non-crystalline InGaZnO4, reaction Zn-O + H2 → Zn-H + H-O of one molecule with one Zn-O bond, at one 2.05 Å bond picked for a low transition state, with the attacked Zn bonded to 4 O, and the leaving O to 2 Ga and 2 Zn at angles of 99°, 113° and 126° to the bond, with the molecule beside it, before it reacts; r²SCAN+rVV10 (remark: a learned potential made the glass); net atomic charge on the attacked Zn (Bader) 1.32 e; partial charge (Bader) on the leaving O -1.29 e; net atomic charge of the molecule's attacking H from Bader analysis -0.02 e; Bader effective charge of the H atom that undergoes transfer 0.01 e
non-crystalline Zn2SiO4, reaction Zn-O + HCl → Zn-Cl + H-O of one molecule with one Zn-O bond, at one 2 Å bond picked as typical, with the attacked Zn bonded to 5 O, and the leaving O to 4 Zn at angles of 87°, 119° and 126° to the bond, in the product; r²SCAN+rVV10 (remark: a learned potential made the glass; other bonds change too; the molecule falls apart with no barrier); net atomic charge on the attacked Zn (Bader) 1.29 e; partial charge (Bader) on the leaving O -1.28 e; Bader charge on the Cl atom of the molecule -0.65 e; Bader effective charge of the H atom that undergoes transfer 0.62 e